Simulation summary

formula  symmetry  case  theory  remark  result
TaS2  R-3m  scandium-on-tantalum substitution (Sc_{Ta}), 25% Sc substitution  vdW-DF-cx  -  density of states within about 0.4 eV of the Fermi energy 0.308 states/eV per atom
InSbSe4  P2/m  sulfur-on-selenium substitution (S_{Se}) (next to 2 In, 1 Sb and 1 Se), 1 of 16 replaced  DFT-LDA  -  density of states within about 0.4 eV of the Fermi energy 0.491 states/eV per atom
Ca2Fe2Ge2N  C2/m  -  GGA-PBEsol  -  density of states within about 0.4 eV of the Fermi energy 0.505 states/eV per atom
TaNb2Si4Ge2  P1  -  GGA-PBEsol  -  density of states within about 0.4 eV of the Fermi energy 0.320 states/eV per atom; G_Hill 138.7 GPa; VRH Young's modulus 331.3 GPa; maximum zone-centre vibrational frequency of the computational cell 388.1 cm^-1; alloy formation enthalpy from the C222 parent compounds TaNb2Ge6 and TaNb2Si6 17.64 meV per atom; Poisson's ratio from the Hill-averaged bulk and shear moduli 0.195
PtPd3Ga4  R3  Co substituting for Pd, 1 in 12  HSEsol  -  density of states within about 0.4 eV of the Fermi energy 0.275 states/eV per atom
Ti3PdPt2Ge2Si  Amm2  -  DFT-LDA  doubtful: the average over energy may be far from the value at the Fermi level itself, and can even change the other way  density of states within about 0.4 eV of the Fermi energy 0.675 states/eV per atom
ordered Ta0.5Nb0.5MoC  P3m1  tungsten-on-tantalum substitution (W_{Ta}), 1 of 4 replaced  HSE  -  density of states within about 0.4 eV of the Fermi energy 0.309 states/eV per atom
Hf4ZnGa  P4/mcc  Tl substituting for Ga, 1 in 4  HSE  -  density of states within about 0.4 eV of the Fermi energy 0.734 states/eV per atom
Ti4CuSe8  I-4m2  neutral nitrogen interstitial (N_{i}), supercell size: 26 atoms  MGGAC  -  density of states within about 0.4 eV of the Fermi energy 0.423 states/eV per atom
TiMoCo6  P4/mmm  neutral Ti-on-Co antisite (next to 8 Co and 4 Ti), 32-atom cell  GGA-PBEsol  -  density of states within about 0.4 eV of the Fermi energy 0.976 states/eV per atom
K4W2OCl10  Fmmm  -  DFT-LDA  -  density of states within about 0.4 eV of the Fermi energy 0.608 states/eV per atom
4Hc-TaSe2  -  cadmium-on-tantalum substitution (Cd_{Ta}) (site 1 of 2), 1 of 12 replaced  HSE06+D3(BJ)  -  density of states within about 0.4 eV of the Fermi energy 0.467 states/eV per atom